## orthorhombic AlMo<sub>2</sub>Ru [Ama2]
GGA-PBEsol results
lowest ω<sub>opt</sub>(Γ) (< 0 if imaginary): 118.8 cm-1
dimensionless electron–phonon coupling λ<sub>el</sub>-ph: 0.602
average distance an electron travels between collisions at 300 K: 3.520 nm

## orthorhombic Sn<sub>2</sub>Cd<sub>2</sub>S<sub>3</sub>Te [Amm2]
r2SCAN+rVV10 results
remark: doubtful: it relaxed to a cell whose proportions differ from the given one's by over 8%; without LO-TO splitting
highest optical phonon frequency at Γ: 276 cm-1

## tetragonal Zn<sub>2</sub>RuY [I4/mmm]
r²SCAN results
density of states within about 0.2 eV of the Fermi energy: 0.348 states/eV per atom
Fermi velocity averaged over the Fermi surface: 6.455 10⁵ m/s
orientationally averaged unscreened plasma frequency: 4.928 eV
unscreened plasma energy in the basal plane: 5.243 eV
c-axis unscreened plasma energy: 4.229 eV
ρ × λ (directional average): 14.17 10⁻¹⁶ Ω m²

## rhombohedral ScZnSe<sub>2</sub> [R-3m], keeping the MgScSe<sub>2</sub> lattice
r²SCAN results
ρ(300 K): 69.2 μΩ·cm

## tetragonal Al<sub>2</sub>AsP [P-4m2]
r²SCAN results
maximum phonon frequency at Γ (simulation cell): 416.9 cm-1

## tetragonal PtMg [P4/mmm]
PET-OMat-S (machine-learned potential) results
V/N: 15.9 Å3/atom

## rhombohedral W<sub>6</sub>Nb [R-3m]
GFN1-xTB (tight binding) results
V/N: 16.7 Å3/atom

## orthorhombic PtMn<sub>5</sub> [Cmmm]
PBEsol+SOC results
remark: doubtful: the run may have ended in a false, metastable or unconverged electronic or spin state
density of states within about 0.2 eV of the Fermi energy: 1.578 states/eV per atom
largest on-site spin moment: 0.515 μB
maximum absolute m<sub>orb</sub> over all atomic sites: 0.015 μB

## tetragonal Ir<sub>6</sub>NbTi [P4/mmm]
GGA-PBEsol results
remark: without LO-TO splitting
highest optical phonon frequency at Γ: 271 cm-1

## triclinic Nb<sub>2</sub>CuO<sub>6</sub> [P-1]
vdW-DF-cx+U results
remark: not the ground state; doubtful
directional harmonic mean hole mass ⟨1/m<sub>h</sub>*⟩⁻¹: 1.388 m0

## Al3BN2Sb2 [Cm]
r²SCAN results
lowest ω<sub>opt</sub>(Γ) (< 0 if imaginary): 81.46 cm-1

## In3AlSb4 [Pm]
PET-OMat-S+D3(BJ) (machine-learned potential) results
remark: without LO-TO splitting
highest optical phonon frequency at Γ: 297 cm-1

## rhombohedral Pb<sub>4</sub>Se<sub>3</sub>Te [R3m]
GGA-PBEsol results
V/N: 38.1 Å3/atom

## tetragonal HgCuAgGeTe<sub>4</sub> [I-4]
PET-OMat-S (machine-learned potential) results
formation enthalpy: -0.12 eV atom⁻¹

## rhombohedral AlGaEu<sub>2</sub> [R3m]
HSE06+D3(BJ) results
theoretical band gap: 0.00 eV

## hexagonal SnN [P-62m]
DFT-LDA results
V/N: 14.4 Å3/atom